DFT results

DFT-PBEsol run on orthorhombic Fe2YO (space group Imma), -1% uniaxial strain along [010] (remark: doubtful) finished: energy relative to the unstrained cell = 1.791 meV/atom